Computed values

zinc-blende mercuric selenide in F4̄3m; r2SCAN+rVV10; mass density: 8.00 g/cc; cohesive energy: 1.93 eV atom⁻¹; electronic density of states at the Fermi level N(E_F): 0.008 per eV per atom [experiment: density = 8.266 g/cm³ (tiemannite), cohesive energy = 80 kcal/mol]
Nb₅Cu (102) surface in P4/mmm; PBEsol; vacuum work function: 4.07 eV
Ba₃FeNb₂O₉ (001) surface in P3̄m1; r2SCAN; surface energy: 0.89 J m⁻²
GdCuSb₂ (113) surface in P4/nmm; r2SCAN; surface energy: 0.84 J m⁻²